Simulation summary

| formula | space group | case | functional | result |
|---|---|---|---|---|
| Ge3C | - | (11-20) film, slab thickness ca. 7 Å, Miller indices {110} in the underlying cubic lattice, Si substitution at the outermost Ge positions | DFT-PBEsol | mean distance to the nearest neighbour 2.061 Å; height between the outermost atoms 6.615 Å; distance from a replaced site to the nearest atom of the rest of the film 2.419 Å |
| (100)-oriented GaNiLa2Si2 surface | Imm2 | slab thickness = 6.2 Å | DFT-r2SCAN | mean distance to the nearest neighbour 2.624 Å; distance between the film's outermost nuclei 4.539 Å; shortest distance between two atoms 2.337 Å |